Simulation summary

| Crystal | System | Theory | Remark | Bond length Cl-S [Å] | Bond length Cl-Hf (to the surface) [Å] | Height above the adsorbate-free surface's top heavy atom [Å] |
|---|---|---|---|---|---|---|
| hydroxylated (-111) surface of monoclinic HfO2 with 2.3 terminal and 2.3 bridging OH groups per nm² | Cl atom (in ClOS; bonded to S, and to Hf of the surface) of reacted SOCl2 (split into ClOS (on Hf and O) and Cl (on Hf)), coverage = 0.76/nm2 | r2SCAN+rVV10 | other products may be lower | 2.36 | 2.72 | 0.9 |